sphalerite-type cadmium selenide, under uniaxial strain of +3% in the [110] direction, other dimensions fixed
functional: PBE0
calculated E_g (direct): 2.011 eV
strain energy: 6.098 meV/atom
σ (uniaxial, tension positive): 2.242 GPa
measured: unstrained CdSe (zincblende, F-43m): band gap 1.7 eV (300 K)

Zn₂CdHgS₃Se in No. 38, (100) biaxial strain, ε = +0.75%
functional: PET-OMat-S (machine-learned potential)
strain energy: 0.902 meV/atom
mean in-plane stress σ_∥ (positive = tensile): 0.776 GPa

Lu₃ScS₈ in No. 1, at the lattice parameters of YLu₃S₈
functional: hybrid DFT (HSE06)
calculated bandgap energy: 2.80 eV

W₂S₃Te in No. 156, under uniaxial strain of +2% in the [112̄0] direction, other dimensions fixed
functional: TASK
calculated E_g (direct): 0.834 eV

LuScTi4Co6 in I4/mmm, at 5 GPa
functional: rVV10
density of electronic states g(E) within roughly 0.4 eV on either side of the Fermi level: 0.877 states/eV per atom
spin polarisation near the Fermi level: 13.83 %
largest atomic spin magnetic moment: 0.802 μB

LiYPtSn in No. 216
functional: vdW-DF-cx
softest optical mode frequency at q = 0 (negative if unstable): 121.9 1/cm

MgZnGe₂As₄ in No. 7
functional: hybrid DFT (HSE06)
remark: without LO-TO splitting
highest phonon wavenumber at q = 0 (without LO–TO splitting): 306 1/cm

MnCo₇ in No. 225
functional: DFT (r2SCAN)
net magnetization: 2.00 Bohr magnetons per atom

VF2Cl2 in P2/c, at 6 GPa
functional: rVV10
remark: without LO-TO splitting
highest phonon wavenumber at q = 0 (without LO–TO splitting): 598 1/cm

Fr₂MoCuI₆ in No. 225, P = 1 GPa
functional: DFT (r2SCAN)
remark: not the ground state
net magnetization: 0.30 Bohr magnetons per atom

YAu₂Ga₃ in No. 191
functional: DFT (PBEsol)
remark: without LO-TO splitting
highest phonon wavenumber at q = 0 (without LO–TO splitting): 256 1/cm

Ca5Au2O8 in I4/mmm
functional: HSE12s
calculated E_g (direct): 3.260 eV